Computed values

Crystal & Symmetry & Method & ε_elec from r2SCAN \\
\hline
La₂Sr₂O₅ & Cmcm, no. 63 & r²SCAN & 3.87 \\
Bi₁₂GeO₂₀ & I23, no. 197 & r²SCAN & 5.67 \\
ZnCu₂GeTe₂S₂ & C2, no. 5 & r²SCAN & 11.83 \\
Ga₂ZnGeN₄ & I4̄2m, no. 121 & r²SCAN & 5.56 \\
ordered Hg₀.₂₅Cd₀.₇₅Se & P4̄3m, no. 215 & r²SCAN & 7.88 \\